Calculated properties

crystal & system & functional & remark & domain wall (DW) width (shear type, Frenkel-Kontorova estimate) [nm] \\
\hline
WSSe homobilayer with atomic sequence S-W-Se-Se-W-S from the bottom, on the sliding pathway from AbA BcB to AbA CaC & ε_biaxial = +2%, registry given bottom first, anions in caps & DFT-LDA & the same calculation in r2SCAN+rVV10 missed its lab check & 3.77 \\